Sc8PdCu2 in C2/m by PBEsol → heat of formation -0.26 eV per atom
La2GaAl4Si in Amm2 by PBEsol → heat of formation -0.51 eV per atom